Q: What does transition-state theory on HSE06-D3(BJ)//r2SCAN+rVV10 give for the reaction O-H* + ZnEt2 → O-ZnEt* + C2H6 (first ligand exchange) on α-cristobalite SiO2(101) bearing 2.4 OSiMe3 groups and 2.4 OH groups per nm² (periodic cell with a 1.63 nm² cross section) (remark: r2SCAN+rVV10 missed its lab check on barriers)?
A: The log10 reaction rate (s⁻¹ per free site, from the gas, 1 Torr, 100 °C) is -3.0, the log10 reaction rate (s⁻¹ per free site, from the gas, 1 Torr, 200 °C) is -2.5, the log10 reaction rate (s⁻¹ per free site, from the gas, 1 Torr, 300 °C) is -2.2, the log10 reaction rate (s⁻¹ per free site, from the gas, 1 Torr, 400 °C) is -2.0, the log10(k/s⁻¹) from the adsorbed state at 100 °C is 1.1 and the log10(k/s⁻¹) from the adsorbed state at 200 °C is 3.4.